MgMnTeO$_{6}$ (space group P312) | r²SCAN+U | average on-site harmonic force constant for magnesium: 102 N/m | average on-site harmonic force constant for manganese: 513 N/m | average on-site harmonic force constant for tellurium: 751 N/m | average on-site harmonic force constant for oxygen: 257 N/m